DFT results

amorphous InGaZnO4, O atom (bonded to 1 In and 3 Zn; 3.48 Å from the defect) at an O vacancy holding one H (charge -1; as H on metal; the missing O was bonded to 1 Ga and 2 Zn; nearest metals Zn at 1.9 Å, Ga at 2.0 Å, Zn at 2.1 Å, Ga at 2.6 Å and Zn at 2.9 Å)
functional: r2SCAN
remark: such values missed their lab check; a learned potential made the glass; metals trap two of the electrons, and in HSE06 such forms are almost never as stable as charge +1; includes a lasting rearrangement of the glass; the sign means little, as η is near 1
C_Q (e²qQ/h) of ¹⁷O: 3.27 MHz
quadrupole asymmetry parameter η: 0.95